Computed values

With ωB97M-V/SMD//B3LYP-D4, we obtain for the aqueous cleavage of the Si-O bond of Si(OSiH3)3-OH (a cluster model of SiO2) by OH⁻ (3 added explicit waters, c(etchant) = 1 mol/L, along the associative path) (remark: this method missed its lab check; the change with temperature is unreliable) a largest free energy barrier at 80 °C measured from the reactants or any preceding minimum of 74.0 kJ/mol and a decadic logarithm of the Eyring–Polanyi rate per bond in s⁻¹ at 80 °C with etchant at 1 mol dm⁻³ of 1.9.
Calculations on the aqueous cleavage of the Si-O bond of Si(OH)F2-OSi(OH)3 (a cluster model of SiO2) by acid hydrolysis with H3O⁺ (3 further explicit waters, etchant at 1 mol/L, associative path) with ωB97M-V/SMD//B3LYP-D4 (remark: this method missed its lab check; the change with temperature is unreliable; probably too high, as the hydronium must stay beside the bond) yield a largest free energy barrier at 80 °C measured from the reactants or any preceding minimum of 86.0 kJ/mol, a decadic logarithm of the Eyring–Polanyi rate per bond in s⁻¹ at 80 °C with etchant at 1 mol dm⁻³ of 0.1, a largest free energy barrier at 160 °C measured from the reactants or any preceding minimum of 103.1 kJ/mol and a decadic logarithm of the Eyring–Polanyi rate per bond in s⁻¹ at 160 °C with etchant at 1 mol dm⁻³ of 0.5.
With ωB97M-V/SMD//B3LYP-D4, we obtain for Si-H bond cleavage in Si(GeH3)2(OH)-H (SiGe cluster model) by aqueous HF2⁻ (3 added explicit waters, c(etchant) = 1 mol/L, along the associative path) (remark: this method missed its lab check; the change with temperature is unreliable) a largest free energy barrier at 80 °C measured from the reactants or any preceding minimum of 83.5 kJ/mol and a decadic logarithm of the Eyring–Polanyi rate per bond in s⁻¹ at 80 °C with etchant at 1 mol dm⁻³ of 0.5.
Calculations on Si–N bond scission by N(CH3)4⁺/OH⁻ in water for the Si(OH)3-NH2 cluster model of silicon nitride (explicit solvation by 3 extra waters, 1 molar etchant in preassociated form, associative channel) with ωB97M-V/SMD//B3LYP-D4 (remark: this method missed its lab check; the change with temperature is unreliable; ωB97M-V's Si-N barriers are far below those from measured etch rates) yield a largest free energy barrier at 80 °C measured from the reactants or any preceding minimum of 49.8 kJ/mol and a log10 of the pseudo-first-order Eyring rate constant per bond in s⁻¹ at 80 °C and 1 mol/L preassociated etchant of 5.5.
Calculations on the aqueous cleavage of the Si-O bond of Si(OSiH3)3-OH (a cluster model of SiO2) by HF with H3PO4 (3 further explicit waters, etchant at 1 mol/L, its parts already together, associative path) with ωB97M-V/SMD//B3LYP-D4 (remark: this method missed its lab check; the change with temperature is unreliable) yield a largest free energy barrier at 80 °C measured from the reactants or any preceding minimum of 66.5 kJ/mol, a log10 of the pseudo-first-order Eyring rate constant per bond in s⁻¹ at 80 °C and 1 mol/L preassociated etchant of 3.0, a largest free energy barrier at 160 °C measured from the reactants or any preceding minimum of 84.0 kJ/mol and a log10 of the pseudo-first-order Eyring rate constant per bond in s⁻¹ at 160 °C and 1 mol/L preassociated etchant of 2.8.
With ωB97M-V/SMD//B3LYP-D4, we obtain for Ge–Si bond cleavage in GeH(SiH3)(OH)-SiH3 (a cluster model of SiGe) by OH⁻ in aqueous solution (3 added explicit waters, c(etchant) = 1 mol/L, along the associative path) (remark: this method missed its lab check; the change with temperature is unreliable; ωB97M-V's barriers for Ge and SiGe are far above those from measured etch rates) a largest free energy barrier at 80 °C measured from the reactants or any preceding minimum of 94.5 kJ/mol and a decadic logarithm of the Eyring–Polanyi rate per bond in s⁻¹ at 80 °C with etchant at 1 mol dm⁻³ of -1.1.
With ωB97M-V/SMD//B3LYP-D4, we obtain for the aqueous oxidation of the Si-Si bond of SiH2(OH)-Si(SiH3)3 (a cluster model of silicon) by peracetic acid (3 further explicit waters, etchant at 1 mol/L, multistep oxidation) (remark: this method missed its lab check; the change with temperature is unreliable) a largest free energy barrier at 80 °C measured from the reactants or any preceding minimum of 89.6 kJ/mol and a decadic logarithm of the Eyring–Polanyi rate per bond in s⁻¹ at 80 °C with etchant at 1 mol dm⁻³ of -0.4.
With ωB97M-V/SMD//B3LYP-D4, we obtain for the aqueous PO(OH)2-OPO(OH)2 + OH⁻ reaction (P–O cleavage, cluster model of phosphosilicate glass) (reactants plus 3 explicit H2O, etchant conc. 1 M, dissociative mechanism) (remark: this method missed its lab check; the change with temperature is unreliable) a largest free energy barrier at 80 °C measured from the reactants or any preceding minimum of 108.9 kJ/mol and a decadic logarithm of the Eyring–Polanyi rate per bond in s⁻¹ at 80 °C with etchant at 1 mol dm⁻³ of -3.2.